r2SCAN run on Si: the Si(001) surface with 3 Ge and 2 H added, and 1 Si removed, structure 2296ab finished: energy relative to the starting structure = -0.39 eV
PBEsol run on HfO2: monoclinic HfO2 with 2 Ta added, and 2 Hf and 1 O removed, in charge state +2, structure a852cc finished: energy relative to the starting structure = -0.60 eV
r2SCAN run on Al2O3: α-Al2O3 with 2 N added and 1 O removed, in charge state −2, structure 3e5bd8 finished: energy relative to the starting structure = -0.05 eV